Computed values

formula & case & functional & remark & work function of the uncoated surface [eV] \\
\hline
adsorbate-free Cu(111) surface & ordered monolayer of the carboxylic acid C9H18O2 (R-COOH → RCOO* + ½ H2, R = octyl), molecular coverage 3.64 nm⁻², 1 per periodic cell & optB88-vdW on rev-vdW-DF2 geometries & not checked against measurements; noisy by about 0.05 eV & 5.08 \\